Calculated properties

orthorhombic Sc2Se2Te (Immm, #71), (001) biaxial strain, ε = -0.5% by DFT-HSE06 -> unit cell dimension a 3.950 Å, cell parameter along the b axis 5.339 Å, cell length c 12.71 Å, volumetric mass density 4.650 g cm⁻³, avg. NN distance r_NN 2.728 Å, minimum distance from Te to its nearest neighbors 2.900 Å
rhombohedral NaYIn2Br6 (R3, #146) by DFT-PBEsol -> volume 33 Å3/atom